Calculated properties

| compound | space group | case | functional | remark | theoretical band gap [eV] | experiment |
|---|---|---|---|---|---|---|
| BaP2Pt2Y(11-20) surface | P-3m1 | t_film = 6.2 Å | HSE12s | - | 0.00 | - |
| IKO3 | P21/m | - | HSE06@PBE | - | 4.07 | IKO3 (P1): optical gap 4.02 eV (single crystal, 298 K, optical absorption edge) |
| As6BGa3In2 | Pm | - | HSE06 | - | 0.60 | - |
| Sc5Si2Te2 | - | film with its surfaces parallel to the (001) planes, ≈11-Å-thick layer, indices in the ordered crystal's lattice basis | HISS | - | 0.00 | - |
| O8Si2TiZr | I-4 | - | PBEsol | doubtful: it relaxed to a cell whose proportions differ from the given one's by over 8% | 2.52 | - |
| Ga2Gd(11-20) surface | P6/mmm | t_film = 4.2 Å | HSE06 | - | 0.00 | - |
| Ni4Pd | C2/m | - | PBEsol+DMFT | - | 0.00 | - |
| FePt2Zn | P4/mmm | - | mBEEF | - | 0.00 | - |